Simulation summary

1. BeZnSnGeP4 [I-4]: DFT (LDA) (remark: doubtful: it includes the strain energy of another functional's geometry) enthalpy of mixing ΔH_mix from the I-4 end members Be2SnGeP4 and Zn2SnGeP4 16.26 meV per atom